Computed values

rev-vdW-DF2 predicts that CO adlayer on Al-terminated RuAl(100) (1.07 nm² of surface per periodic cell) (remark: not checked against measurements) has a mean adsorption energy per adsorbate (negative if bound) (0.9 per nm²) of -0.86 eV, a mean adsorption energy per adsorbate (negative if bound) (5.6 per nm²) of -0.86 eV, a mean adsorption energy per adsorbate (negative if bound) (7.4 per nm²) of -0.87 eV, a mean adsorption energy per adsorbate (negative if bound) (11.2 per nm²) of -0.84 eV, a mean adsorption energy per adsorbate (negative if bound) (13.0 per nm²) of -0.71 eV and a mean adsorption energy per adsorbate (negative if bound) (14.9 per nm²) of -0.57 eV. rev-vdW-DF2 gives an adlayer of C6H6 on Al-terminated Al3Ti(110) (1.4 nm² cell) (remark: not checked against measurements; the surface itself rearranges; at best metastable in rev-vdW-DF2; a forced packing, past saturation) a mean adsorption energy per adsorbate (negative if bound) (4.3 per nm²) of 1.21 eV. rev-vdW-DF2 predicts that CH$_{3}$(ads) on Ru(10$\bar{1}$1) (0.93 nm² of surface per periodic cell) has a mean adsorption energy per adsorbate (negative if bound) (10.8 per nm²) of -1.88 eV. r2SCAN+rVV10//rev-vdW-DF2 predicts that CH$_{3}$(ads) on Rh(111) (1.01 nm² of surface per periodic cell) (remark: a forced packing, past saturation; the slab's lower magnetic state isn't used) has a mean adsorption energy per adsorbate (negative if bound) (10.9 per nm²) of -1.54 eV and a mean adsorption energy per adsorbate (negative if bound) (11.9 per nm²) of -1.35 eV. optB88-vdW//rev-vdW-DF2 predicts that NO adsorbed on Al/Ni-terminated NiAl(110) (0.94 nm² of surface per periodic cell) (remark: not checked against measurements; the surface itself rearranges; lies above a mixture of thinner and denser layers in rev-vdW-DF2) has a mean adsorption energy per adsorbate (negative if bound) (10.7 per nm²) of -1.53 eV. r2SCAN+rVV10//rev-vdW-DF2 predicts that NO adlayer on Si-terminated Mo$_{3}$Si(110) (1.35 nm² of surface per periodic cell) (remark: not checked against measurements; may be too high, as it was run without spin) has a mean adsorption energy per adsorbate (negative if bound) (0.7 per nm²) of -2.17 eV, a mean adsorption energy per adsorbate (negative if bound) (3.0 per nm²) of -2.18 eV, a mean adsorption energy per adsorbate (negative if bound) (5.9 per nm²) of -2.17 eV and a mean adsorption energy per adsorbate (negative if bound) (8.9 per nm²) of -2.09 eV. RPBE//rev-vdW-DF2 gives an adlayer of CO on Si-terminated Mo5Si3(110) (1.01 nm² cell) (remark: not checked against measurements) a mean adsorption energy per adsorbate (negative if bound) (1.0 per nm²) of -1.22 eV, a mean adsorption energy per adsorbate (negative if bound) (4.0 per nm²) of -1.05 eV, a mean adsorption energy per adsorbate (negative if bound) (5.0 per nm²) of -0.92 eV, a mean adsorption energy per adsorbate (negative if bound) (6.0 per nm²) of -0.83 eV, a mean adsorption energy per adsorbate (negative if bound) (8.0 per nm²) of -0.70 eV and a mean adsorption energy per adsorbate (negative if bound) (9.9 per nm²) of -0.53 eV. rev-vdW-DF2 predicts that an adlayer of PF3 on Si-terminated tetragonal MoSi2(112) (1.24 nm² cell) (remark: not checked against measurements; the surface itself rearranges) has a mean adsorption energy per adsorbate (negative if bound) (4.8 per nm²) of -0.36 eV. RPBE//rev-vdW-DF2 gives AlCl(ads) on Mo(111) (1.2 nm² of surface per periodic cell) (remark: not checked against measurements) a mean adsorption energy per adsorbate (negative if bound) (2.5 per nm²) of -3.07 eV, a mean adsorption energy per adsorbate (negative if bound) (3.3 per nm²) of -3.07 eV, a mean adsorption energy per adsorbate (negative if bound) (4.2 per nm²) of -3.01 eV, a mean adsorption energy per adsorbate (negative if bound) (5.0 per nm²) of -2.91 eV, a mean adsorption energy per adsorbate (negative if bound) (5.8 per nm²) of -2.83 eV and a mean adsorption energy per adsorbate (negative if bound) (7.5 per nm²) of -2.71 eV. optB88-vdW//rev-vdW-DF2 gives an adlayer of CH3 on Si/Ti-terminated C54-TiSi2(131) (axes a < b < c) (1.11 nm² cell) (remark: not checked against measurements; the surface itself rearranges; at best metastable in rev-vdW-DF2) a mean adsorption energy per adsorbate (negative if bound) (11.8 per nm²) of -1.61 eV. optB88-vdW//rev-vdW-DF2 gives an adlayer of NO on Cu(111) (0.9 nm² cell) a mean adsorption energy per adsorbate (negative if bound) (1.1 per nm²) of -1.20 eV, a mean adsorption energy per adsorbate (negative if bound) (4.4 per nm²) of -1.25 eV, a mean adsorption energy per adsorbate (negative if bound) (6.7 per nm²) of -1.21 eV, a mean adsorption energy per adsorbate (negative if bound) (8.9 per nm²) of -1.21 eV, a mean adsorption energy per adsorbate (negative if bound) (11.1 per nm²) of -1.16 eV and a mean adsorption energy per adsorbate (negative if bound) (13.3 per nm²) of -1.12 eV. RPBE//rev-vdW-DF2 predicts that the CH$_{3}$-covered Si-terminated HfSi(210) surface (cell axes b < c < a) (1.07 nm² of surface per periodic cell) (remark: not checked against measurements) has a mean adsorption energy per adsorbate (negative if bound) (0.9 per nm²) of -1.33 eV, a mean adsorption energy per adsorbate (negative if bound) (1.9 per nm²) of -1.51 eV, a mean adsorption energy per adsorbate (negative if bound) (3.7 per nm²) of -1.50 eV, a mean adsorption energy per adsorbate (negative if bound) (5.6 per nm²) of -1.40 eV, a mean adsorption energy per adsorbate (negative if bound) (7.5 per nm²) of -1.27 eV and a mean adsorption energy per adsorbate (negative if bound) (9.4 per nm²) of -1.11 eV. optB88-vdW//rev-vdW-DF2 predicts that an adlayer of NO on Si-terminated CoSi2(111) (1.12 nm² cell) (remark: not checked against measurements; the surface itself rearranges; at best metastable in rev-vdW-DF2) has a mean adsorption energy per adsorbate (negative if bound) (8.1 per nm²) of -2.14 eV. optB88-vdW//rev-vdW-DF2 gives an adlayer of CO on Al-terminated θ-CuAl2(001) (1.46 nm² cell) (remark: not checked against measurements; the surface itself rearranges; at best metastable in rev-vdW-DF2) a mean adsorption energy per adsorbate (negative if bound) (11.6 per nm²) of -0.96 eV. optB88-vdW//rev-vdW-DF2 predicts that an adlayer of NO on Al-terminated γ-TiAl(110) (1.37 nm² cell) (remark: not checked against measurements; at best metastable in rev-vdW-DF2; the program warned about an electronic state) has a mean adsorption energy per adsorbate (negative if bound) (11.7 per nm²) of -2.71 eV. r2SCAN+rVV10//rev-vdW-DF2 predicts that PF$_{3}$ adsorbed on Al/Co-terminated CoAl(110) (0.91 nm² of surface per periodic cell) (remark: not checked against measurements; a forced packing, past saturation; the slab's lower magnetic state isn't used) has a mean adsorption energy per adsorbate (negative if bound) (6.6 per nm²) of -1.66 eV.